## C7H5Sb (Pc)
rev-vdW-DF2 results
calculated band-gap energy: 1.37 eV

## PbHg4S3Se2 (Imm2)
r²SCAN+rVV10 results
directionally averaged hole effective mass (harmonic mean): 0.158 mₑ

## tetragonal STO, (001) plane strained biaxially by -3%, remaining dimensions unchanged
DFT (LDA) results
E(ε) − E(0): 31.46 meV atom⁻¹
mean biaxial stress (tension positive): -15.63 GPa

## S (Cmcm)
HLE17 results
strong-absorption edge at α = 10 × 10⁴ cm⁻¹: 1.993 eV
reflectance (589 nm): 32.48 %
index of refraction at 589 nm: 3.495
k (589 nm): 0.707
index of refraction at 193 nm: 1.549
k (193 nm): 0.173
measured: S (Fddd): refractive index = 2.038 (native sulphur)

## Hf3ZrBi2As2 (P3m1)
r²SCAN+SOC results
ΔEf: -0.78 eV atom⁻¹

## Sr2ZnPAs (Cmc2_1)
BLYP results
conduction-band effective mass: 0.13 mₑ

## ZrS2O8 (C2/m), fixed PtS2O8 cell
HSE06+BSE results
lowest direct exciton binding energy: 1.917 eV
first bright exciton energy EX: 4.195 eV
strong-absorption edge at α = 10 × 10⁴ cm⁻¹: 4.300 eV
reflectance (589 nm): 8.166 %
index of refraction at 589 nm: 1.800

## BaFeCoP2 (F222)
BEEF-vdW results
density of states N(E) averaged over approximately EF ± 0.4 eV: 0.568 states/eV per atom